DFT results

Q: What does AM05 give for the titanium platinum nickel silicide TiPt<sub>4</sub>Ni<sub>3</sub>Si<sub>8</sub> (Pm)?
A: The density of states within about 0.4 eV of the Fermi level is 0.428 states/eV per atom.

Task: estimate the r2SCAN+rVV10 result for the titanium cobalt nickel silicide Ti<sub>2</sub>Co<sub>2</sub>NiSi<sub>4</sub> (P-3m1).
Answer: density of states within about 0.4 eV of the Fermi level 0.421 states/eV per atom

Task: estimate the r2SCAN meta-GGA result for Pt<sub>4</sub>Ni intermetallic (I4/m).
Answer: density of states within about 0.4 eV of the Fermi level 1.193 states/eV per atom, spin polarisation near the Fermi level -34.84 % and largest spin moment on one atom 1.009 μB

Q: What does DFT (PBEsol) give for Na<sub>Zr</sub> (site 1 of 2) in hafnium zirconium niobium nitride Hf<sub>2</sub>Zr<sub>2</sub>NbN<sub>5</sub> (C2) (substitution level 1/6)?
A: The density of states within about 0.4 eV of the Fermi level is 0.292 states/eV per atom.

Q: What does DFT (PBEsol) give for Sc<sub>Ti</sub> in TiVAl<sub>2</sub> intermetallic (P4/mmm) (substitution level 1/9)?
A: The density of states within about 0.4 eV of the Fermi level is 0.793 states/eV per atom.

Q: What does r2SCAN+SOC give for Vac<sub>P</sub><sup>0</sup> (site 2 of 2) in AsP<sub>5</sub>Sr<sub>8</sub> (I-4) (calculated in a cell of 28 atoms)?
A: The density of states within about 0.4 eV of the Fermi level is 0.500 states/eV per atom.

Task: estimate the HSE06 hybrid DFT result for Zr3Pd5 (P4/mmm).
Answer: density of states within about 0.4 eV of the Fermi level 0.428 states/eV per atom

Task: estimate the DFT (PBEsol) result for Cl<sub>Se</sub> (site 1 of 3) in tantalum selenide Ta<sub>5</sub>Se<sub>8</sub> (C2/m) (substitution level 1/16).
Answer: density of states within about 0.4 eV of the Fermi level 0.562 states/eV per atom

Q: What does DFT (PBEsol) give for Ta<sub>Ti</sub> (next to 1 Pd and 13 Ti) in Ti<sub>4</sub>Pd intermetallic (I4/mmm) (substitution level 1/20)?
A: The density of states within about 0.4 eV of the Fermi level is 1.255 states/eV per atom.

Q: What does r2SCAN meta-GGA give for Vac<sub>N</sub><sup>0</sup> (site 2 of 4) in niobium tungsten aluminum nitride NbW<sub>2</sub>AlN<sub>4</sub> (Pm) (calculated in a cell of 32 atoms)?
A: The density of states within about 0.4 eV of the Fermi level is 0.311 states/eV per atom.

Task: estimate the optB88-vdW result for Cd<sub>Ta</sub> in tantalum molybdenum nitride TaMoN (P4/nmm) (substitution level 1/8).
Answer: density of states within about 0.4 eV of the Fermi level 0.295 states/eV per atom

Q: What does HSE06 hybrid DFT give for YbPdCu4 (F-43m)?
A: The density of states within about 0.4 eV of the Fermi level is 0.272 states/eV per atom.

Task: estimate the HSE12 result for WAs<sub>2</sub> (tungsten diarsenide) (C2/m).
Answer: density of states within about 0.4 eV of the Fermi level 0.253 states/eV per atom

Task: estimate the HSE06 hybrid DFT result for Bi<sub>Ge</sub> in lanthanum germanide La<sub>4</sub>Ge<sub>3</sub> (I-43d) (substitution level 1/12) (remark: doubtful).
Answer: density of states within about 0.4 eV of the Fermi level 0.465 states/eV per atom

Task: estimate the r2SCAN meta-GGA result for the calcium lanthanum selenide CaLa<sub>4</sub>Se<sub>5</sub> (I4/m).
Answer: density of states within about 0.4 eV of the Fermi level 0.509 states/eV per atom

Q: What does r2SCAN+SOC give for a neutral Cu-on-Al antisite in PtCu2Al (C2/m) (36-atom cell)?
A: The density of states within about 0.4 eV of the Fermi level is 0.299 states/eV per atom.